DFT results

DFT-PBEsol gives a neutral Ti vacancy (V(Ti)) in tetragonal TiS2 (I4/m, no. 87) (S-rich limit, 36-atom supercell) a formation energy E_f of 1.88 eV.
DFT-PBEsol gives monoclinic Al2Ga3AsP3Sb (C2, no. 5) an energy of mixing ΔE_mix (reference states: Ga3Al2P4Sb and Ga3Al2As4Sb, both in space group Imm2) of 2.645 meV atom⁻¹.